First-principles data

Q: What does PBE+D3(BJ) give for hexagonal MoWSe2Te2 (P-6m2) ((0001) plane strained biaxially by -2.25%) (remark: doubtful)?
A: The average ε∞ is 17.31.

Q: What does DFT (PBE) give for tetragonal AlGa4As5 (I-4m2) (in the Ga4AlP5 lattice) (remark: doubtful)?
A: The average ε∞ is 11.31 and the n∞ (orientational average) is 3.363.